Computed values

bare TiN(100) versus amorphous SiO2 with 4.1 OH per nm², initial uptake of (benzene)(1,3-cyclohexadiene)ruthenium with no inhibitor, precursor at 10 Pa by transition-state theory on optB88-vdW//r2SCAN+rVV10 (no better than guessing on published processes) (remark: r2SCAN+rVV10 missed its lab check on sticking probabilities; first steps on ideal surfaces, not a film's selectivity; one patch of a glass that a learned potential made; the limits are for a further step that takes 1 s or no time; the slab has a lower form; this approach missed its lab check on selectivity; uptake on SiO2 may be too low; uptake on TiN(100) may be too high) => lower end of the estimated range of log10 of the TiN(100) versus SiO2 uptake-rate ratio at 150 °C 0.0, lower end of the estimated range of log10 of the TiN(100) versus SiO2 uptake-rate ratio at 250 °C 0.6, lower end of the estimated range of log10 of the TiN(100) versus SiO2 uptake-rate ratio at 350 °C 1.3, upper limit of log10 of the uptake rate on TiN(100) over that on SiO2 at 150 °C 1.1, upper limit of log10 of the uptake rate on TiN(100) over that on SiO2 at 250 °C 4.5, upper limit of log10 of the uptake rate on TiN(100) over that on SiO2 at 350 °C 6.9